formula & system & theory & remark & initial-state O 1s binding-energy shift (relative to its element's mean in the defect-free film) [eV] & initial-state O 1s binding-energy shift (relative to the same atom without the defect) [eV] \\
\hline
amorphous InGaZnO₄ (a-InGaZnO₄) & O atom (bonded to 2 Ga and 1 Zn; 2.94 Å from the defect) at an O vacancy (charge 0; the missing O was bonded to 2 In and 1 Ga; nearest metals In at 1.9 Å, In at 1.9 Å, Ga at 3.0 Å, In at 3.1 Å and Ga at 3.5 Å) & r²SCAN & not checked against measurements; a learned potential made the glass; with the core hole its sign may differ & 0.61 & 0.51 \\